* cubic In2Si2O7 (Fd-3m), Si-site Sb, 1 of 8 replaced: hybrid DFT (HSE06) substitution energy 6.22 eV
* InNbO4 (P2/c), Ag substituting for In, 25% Ag: mBJ (remark: doubtful: the cells may be in different spin or electronic states, so their differences needn't come from the stated change) net spin moment of the cell 2 μB
* triclinic AuBiSbF12 (P1): r2SCAN+D3(BJ) volume 14.5 Å³ per atom
* tetragonal Hf3Zr2C5 (I4/mmm), (110) surface, 9.3 Å slab: hybrid DFT (HSE06) work function 4.08 eV
* Sr5Se4Te (I4/m), (001) surface, 12.6 Å film: DFT (PBEsol) surface energy 0.37 J/m²
* hexagonal Y3Ir2AgIn3 (P-62m), (10-10) surface, 6.6 Å slab: PET-OMat-S (machine-learned potential) surface energy 1.13 J/m²
* rhombohedral Y2SiSe (R-3m), (11-20) surface, 8.1 Å slab: DFT (r2SCAN) mean distance to the nearest neighbour 2.795 Å, distance between the film's outermost nuclei 6.404 Å, shortest distance between two atoms 2.725 Å
* orthorhombic Pt5Al (Cmmm), (010) surface, 17.5 Å slab: DFT (PBEsol) work function 5.51 eV